## ordered Hf0.5Zr0.5O2 (Pc, no. 7), pressure: 5 GPa
HSE03 results
calculated direct band gap: 5.417 eV

## ordered Cd0.75Zn0.25S0.25Se0.75 (Cm, no. 8), biaxial ε∥ = +3%, (001) plane
HSE06@PBE results
calculated direct band gap: 1.381 eV